DFT results

In2PbTl (P4/mmm, #123) was studied in r2SCAN+rVV10, where its plasma frequency maximized over polarization directions equals 8.58 eV.

BiRu2Y5 (I4/mcm, #140) was studied in r2SCAN+rVV10, where its plasma frequency maximized over polarization directions equals 2.73 eV and its plasma frequency anisotropy (ωp,max − ωp,min) equals 0.40 eV.

F3Nb2O3 (I2_13, #199) was studied in r2SCAN+rVV10, where its plasma frequency maximized over polarization directions equals 2.25 eV.

Mg2RuY2 (I4/mmm, #139) was studied in r2SCAN+rVV10, where its plasma frequency maximized over polarization directions equals 5.13 eV and its plasma frequency anisotropy (ωp,max − ωp,min) equals 1.04 eV.